Calculated properties

HSE06 with spin–orbit coupling run on Nb3TeI7 (P3m1) finished: Seebeck coefficient along a at zero doping and T = 600 K = 46 μV/K, Seebeck coefficient along a at zero doping and T = 900 K = -9 μV/K, Seebeck coefficient S_c of the undoped material at 600 K = -669 μV/K, Seebeck coefficient S_c of the undoped material at 900 K = -500 μV/K
r²SCAN with spin–orbit coupling run on Sr2PdZrO6 (P21/c) (remark: The undoped crystal's own electrons and holes change the coefficient by 10 μV/K or more up to 10¹⁸ per cm³ at 900 K, and the second set's often at heavier doping and lower temperature too. Those values hang on the gap, and on giving electrons and holes the same relaxation time. r2SCAN usually makes a gap too narrow. HSE06 gives these bands a gap of 2.92 eV) finished: 900 K thermoelectric power (TEP) without doping = -764 μV/K
r²SCAN with spin–orbit coupling run on Zn2SiTe4 (I-42m) finished: 900 K thermoelectric power (TEP) without doping = -6 μV/K
r²SCAN with spin–orbit coupling run on Na5GaGe2 (P21/m) (remark: The undoped crystal's own electrons and holes change the coefficient by 10 μV/K or more up to 10¹⁹ per cm³ at 600 K and up to 10²⁰ at 900 K, and the second set's often at heavier doping and lower temperature too. Those values, of which some even have their sign reversed, hang on the gap, and on giving electrons and holes the same relaxation time. r2SCAN usually makes a gap too narrow. HSE06 gives these bands a gap of 0.38 eV) finished: thermoelectric power of the undoped crystal along its least conducting principal axis at 300 K = -484 μV/K, thermoelectric power of the undoped crystal along its least conducting principal axis at 600 K = -227 μV/K, thermoelectric power of the undoped crystal along its least conducting principal axis at 900 K = -145 μV/K